Calculated properties

## Eu3NbO6 [P21/c, #14]
r²SCAN results
formation energy: -3.25 eV per atom

## SbTeSe4 [P2/m, #10]
r2SCAN+rVV10, harmonic results
lowest optical phonon at Γ (negative if imaginary) by r2SCAN: 51 cm⁻¹
highest phonon at Γ without the LO shift by r2SCAN: 237 cm⁻¹
lowest phonon among the waves that double the cell (negative if imaginary) by r2SCAN: 19 cm⁻¹
most imaginary phonon (negative, or 0 if there is none) by r2SCAN: 0 cm⁻¹
top of the phonon spectrum by r2SCAN: 239 cm⁻¹
mean phonon frequency by r2SCAN: 112 cm⁻¹

## Ca2PtRhO6 [C2/m, #12], neutral O-site vacancy, at the O-rich extreme
r²SCAN results
formation energy: 2.71 eV

## L12 YPd3
r2SCAN with the RPA's correction results
mean energy of a set of vacancies with the RPA's correction: 1.88 eV